| Formula | Symmetry | System | Method | Result |
|---|---|---|---|---|
| PbSi7 | Amm2 | - | LDA | mean atomic volume 21.3 A^3/atom |
| TiSnS4 | Imma | +2% uniaxial strain along [100], other dimensions held | r²SCAN | calculated E_g 0.29 eV |
| PbSi3C4 | P3m1 | +1.5% uniaxial strain along [11-20], other dimensions held | GFN1-xTB (tight binding) | calculated E_g 1.49 eV |
| Zr3N2O3 | Cmc21, no. 36 | -2.25% isotropic strain within the (001) plane | PBE | mean atomic volume 14.2 A^3/atom |